DFT results

formula & space group & case & method & remark & result \\
\hline
ordered Ga$_{0.5}$Al$_{1.5}$BP$_3$ & No. 5 & neutral point defect V$_{\mathrm{Al}}$ (site 1 of 3), simulation box of 36 atoms & HSE06 & - & computed largest energy gap near the Fermi level 0.491 eV; computed energy gap between occupied and unoccupied states 0.000 eV \\
Ba$_4$Pb$_2$Bi$_5$ & No. 10 & - & WC & - & near-Fermi-level density of states (DOS, window half-width ≈ 0.4 eV) 0.518 states/eV per atom \\
Y$_2$CdSe$_4$ & No. 141 & point defect Cl$_{\mathrm{Se}}$, 1/16 substitution & r2SCAN & doubtful: it includes the strain energy of another functional's geometry & ΔE$_{sub}$ 0.0 eV \\
HfNi$_2$ZnAl$_4$ & No. 139 & neutral point defect V$_{\mathrm{Hf}}$, simulation box of 32 atoms & HSEsol & - & near-Fermi-level density of states (DOS, window half-width ≈ 0.4 eV) 0.286 states/eV per atom \\
GdCuO3 & Pnma & - & PBEsol & without LO-TO splitting & highest Γ-point phonon frequency 626 cm⁻¹ \\
Ca$_3$Ni$_2$Zn$_2$Sb$_4$ & No. 164 & point defect Hg$_{\mathrm{Zn}}$, 1/6 substitution & LDA & doubtful: it includes the strain energy of another functional's geometry & ΔE$_{sub}$ 0.1 eV \\
K$_3$Rb$_2$AuO$_2$Te & No. 115 & - & OFR2 & doubtful & directional harmonic mean hole mass ⟨1/m$_h$*⟩⁻¹ 1.946 mₑ \\
YFeGe & I4/mmm & - & r2SCAN & doubtful: it includes the strain energy of another functional's geometry & ΔE$_f$ -0.4 eV atom⁻¹ \\